{"compound": "aqueous reaction Si(NH2)3-NH2 + H2PO4⁻ (Si–N scission, SiN_x cluster model)", "system": "explicit solvation by 3 further H2O, 1 mol dm⁻³ etchant, by an associative mechanism", "method": "PBE0-D3(BJ)/SMD//B3LYP-D4", "remark": "this method missed its lab check; ωB97M-V's Si-N barriers are far below those from measured etch rates", "overall free-energy barrier ΔG‡ (25 °C, largest climb from the reactants or any earlier minimum) [kJ/mol]": 30.0, "log10 of the Eyring rate constant per bond (s⁻¹) at 25 °C and 1 M etchant": 7.5}
{"compound": "the aqueous cleavage of the Si-N bond of Si(NH2)2(OH)-NH2 (a cluster model of silicon nitride) by H3PO4", "system": "3 further explicit waters, etchant at 1 mol/L, associative path", "method": "LC-ωPBE-D3(BJ)/SMD//B3LYP-D4", "remark": "this method missed its lab check; ωB97M-V's Si-N barriers are far below those from measured etch rates", "overall free-energy barrier ΔG‡ (25 °C, largest climb from the reactants or any earlier minimum) [kJ/mol]": 48.5, "log10 of the Eyring rate constant per bond (s⁻¹) at 25 °C and 1 M etchant": 4.3}
{"compound": "cleavage of the Ge–Si bond by aqueous F⁻ in the Ge(SiH3)(OH)2-SiH3 cluster model of SiGe", "system": "1 M etchant, 3 more waters treated explicitly, direct channel with no intermediate adduct, distinct from the lowest-lying path found", "method": "r²SCAN-D4/SMD//B3LYP-D4", "remark": "this method missed its lab check; ωB97M-V's barriers for Ge and SiGe are far above those from measured etch rates", "overall free-energy barrier ΔG‡ (25 °C, largest climb from the reactants or any earlier minimum) [kJ/mol]": 117.6}
{"compound": "Si–N bond-breaking reaction between H3PO4 and Si(OH)2-NH in the Si3N4 model ring Si(OH)2NH(SiH2NH)3 under aqueous conditions", "system": "explicit solvation by 3 further H2O, 1 mol dm⁻³ etchant, by an associative mechanism", "method": "r²SCAN-D4/SMD//B3LYP-D4", "remark": "this method missed its lab check; ωB97M-V's Si-N barriers are far below those from measured etch rates", "overall free-energy barrier ΔG‡ (25 °C, largest climb from the reactants or any earlier minimum) [kJ/mol]": 34.3, "log10 of the Eyring rate constant per bond (s⁻¹) at 25 °C and 1 M etchant": 6.8}
{"compound": "aqueous-phase silicon–nitrogen bond hydrolysis assisted by H3PO4 in silicon nitride modeled as the Si(NH2)2(OH)-NH2 cluster", "system": "explicit solvation by 3 further H2O, 1 mol dm⁻³ etchant, by an associative mechanism", "method": "LC-ωPBE-D3(BJ)/SMD//B3LYP-D4", "remark": "this method missed its lab check; ωB97M-V's Si-N barriers are far below those from measured etch rates", "overall free-energy barrier ΔG‡ (25 °C, largest climb from the reactants or any earlier minimum) [kJ/mol]": 39.6, "log10 of the Eyring rate constant per bond (s⁻¹) at 25 °C and 1 M etchant": 5.8}
{"compound": "aqueous Y(OH)F(H2O)-OY(OH)2(H2O) + H2O2 reaction (Y–O cleaved, etchant O–O bond preserved, Y2O3 cluster model)", "system": "with 3 extra explicit water molecules and 1 M etchant, route where the new group first attaches to the metal", "method": "ωB97M-V/SMD//B3LYP-D4", "remark": "this method missed its lab check; the metal has fewer neighbors than in many solids, so may react far more easily than its film; the metal may hold too few waters; ωB97M-V's barriers on metals are below measured ones; forms with a further bridge, which can be much lower, were left out", "overall free-energy barrier ΔG‡ (25 °C, largest climb from the reactants or any earlier minimum) [kJ/mol]": 42.0, "log10 of the Eyring rate constant per bond (s⁻¹) at 25 °C and 1 M etchant": 5.4}
{"compound": "aqueous reaction Si(NH2)F2-N(SiH3)2 + HF2⁻ (Si–N scission, SiN_x cluster model)", "system": "with 3 extra explicit water molecules and 1 M etchant, via an associative route other than the lowest route identified", "method": "ωB97M-V/C-PCM//B3LYP-D4", "remark": "this method missed its lab check; ωB97M-V's Si-N barriers are far below those from measured etch rates", "overall free-energy barrier ΔG‡ (25 °C, largest climb from the reactants or any earlier minimum) [kJ/mol]": 71.9}
{"compound": "aqueous cleavage of the Si-O bond of Si(OH)2-O in the ring Si(OH)2O(SiH2O)3 (a cluster model of SiO2) by H3PO4", "system": "explicit solvation by 3 further H2O, 1 mol dm⁻³ etchant, by an associative mechanism", "method": "ωB97M-V/SMD//B3LYP-D4", "remark": "this method missed its lab check", "overall free-energy barrier ΔG‡ (25 °C, largest climb from the reactants or any earlier minimum) [kJ/mol]": 72.5, "log10 of the Eyring rate constant per bond (s⁻¹) at 25 °C and 1 M etchant": 0.1, "Eyring log(k_2/M⁻¹ s⁻¹) per bond at 25 °C and infinite dilution": 0.1}
{"compound": "the aqueous cleavage of the Si-O bond of SiF3-OSi(OH)3 (a cluster model of SiO2) by water (helped by H2PO4⁻)", "system": "3 further explicit waters, etchant at 1 mol/L, associative path", "method": "LC-ωPBE-D3(BJ)/SMD//B3LYP-D4", "remark": "this method missed its lab check; a lower path may exist", "overall free-energy barrier ΔG‡ (25 °C, largest climb from the reactants or any earlier minimum) [kJ/mol]": 48.7, "log10 of the Eyring rate constant per bond (s⁻¹) at 25 °C and 1 M etchant": 4.3}
{"compound": "aqueous In–P hydrolysis (cluster: In(OH)2(H2O)-PH2, model for: InP, reagent: H2O, assisting species: NH3)", "system": "3 extra explicit H2O, [etchant] = 1 M, hydrolysis pathway", "method": "PBE0-D3(BJ)/SMD//B3LYP-D4", "remark": "this method missed its lab check; the metal has fewer neighbors than in many solids, so may react far more easily than its film; the metal may hold too few waters; ωB97M-V's barriers on metals are below measured ones", "ΔG‡(25 °C, largest rise from reactants or any earlier minimum, incl. off-path) [kJ/mol]": 102.7, "log10 of the Eyring rate constant per bond (s⁻¹) at 25 °C and 1 M etchant": -5.2}
{"compound": "acid-promoted hydrolysis of the Si–C linkage in Si(OH)3–CH(SiH3)2 (model compound for SiC or SiCO) with aqueous H3O⁺", "system": "1 M etchant, 3 more waters treated explicitly, direct channel with no intermediate adduct, distinct from the lowest-lying path found", "method": "r²SCAN-D4/SMD//B3LYP-D4", "remark": "this method missed its lab check; probably too high, as the hydronium must stay beside the bond", "overall free-energy barrier ΔG‡ (25 °C, largest climb from the reactants or any earlier minimum) [kJ/mol]": 161.4}
{"compound": "the aqueous cleavage of the Si-C bond of Si(CH3)2(OH)-CH3 (a cluster model of a low-k organosilicate) by water", "system": "3 further explicit waters, in pure water, dissociative path", "method": "PBE0-D3(BJ)/SMD//B3LYP-D4", "remark": "this method missed its lab check", "overall free-energy barrier ΔG‡ (25 °C, largest climb from the reactants or any earlier minimum) [kJ/mol]": 191.1, "common logarithm of the transition-state theory (TST) rate per bond per second in pure water at 25 °C": -20.7}
{"compound": "cleavage of the Si–C bond in Si(OSiH3)2(OH)-CH3, a molecular model of low-k organosilicate glass, by aqueous HF", "system": "explicit solvation by 3 further H2O, 1 mol dm⁻³ etchant, by an associative mechanism", "method": "LC-ωPBE-D3(BJ)/SMD//B3LYP-D4", "remark": "this method missed its lab check", "overall free-energy barrier ΔG‡ (25 °C, largest climb from the reactants or any earlier minimum) [kJ/mol]": 174.4, "log10 of the Eyring rate constant per bond (s⁻¹) at 25 °C and 1 M etchant": -17.8}
{"compound": "aqueous V-O scission with HCl as the etching species (VO(OH)2-OVO(OH)2 cluster for V2O5)", "system": "3 extra explicit H2O, [etchant] = 1 M (pre-associated), not the lowest path found, metal first coordinates the incoming group", "method": "PBE0-D3(BJ)/SMD//B3LYP-D4", "remark": "this method missed its lab check; the metal has fewer neighbors than in many solids, so may react far more easily than its film; the metal may hold too few waters; ωB97M-V's barriers on metals are below measured ones; forms with a further bridge, which can be much lower, were left out", "overall free-energy barrier ΔG‡ (25 °C, largest climb from the reactants or any earlier minimum) [kJ/mol]": 67.4}
{"compound": "acid hydrolysis of the W–O bond in the WO3 cluster model WO2(OH)-OWO2OH by aqueous H3O⁺", "system": "3 extra explicit H2O, [etchant] = 1 M, hydrolysis pathway", "method": "LC-ωPBE-D3(BJ)/SMD//B3LYP-D4", "remark": "this method missed its lab check; probably too high, as the hydronium must stay beside the bond; the metal has fewer neighbors than in many solids, so may react far more easily than its film; the metal may hold too few waters; ωB97M-V's barriers on metals are below measured ones; forms with a further bridge, which can be much lower, were left out", "overall free-energy barrier ΔG‡ (25 °C, largest climb from the reactants or any earlier minimum) [kJ/mol]": 49.1, "log10 of the Eyring rate constant per bond (s⁻¹) at 25 °C and 1 M etchant": 4.2}
{"compound": "B-O bond breaking by aqueous NH3 etchant in a B(OH)2-OSi(OH)3 cluster model of BSG (borosilicate glass)", "system": "explicit solvation by 3 further H2O, 1 mol dm⁻³ etchant, by an associative mechanism", "method": "LC-ωPBE-D3(BJ)/SMD//B3LYP-D4", "remark": "this method missed its lab check", "overall free-energy barrier ΔG‡ (25 °C, largest climb from the reactants or any earlier minimum) [kJ/mol]": 95.5, "log10 of the Eyring rate constant per bond (s⁻¹) at 25 °C and 1 M etchant": -3.9}